Simulation summary

As2GaIn3N2 in Cm, #8 by PET-MAD-S 1.6+D3(BJ) (machine-learned potential) → lowest optical phonon frequency at Γ (imaginary shown as negative) 54.01 cm⁻¹
orthorhombic LaInO3 in Pnma by DFT-r2SCAN → mean clamped-ion dielectric constant 4.478, mean long-wavelength refractive index 2.116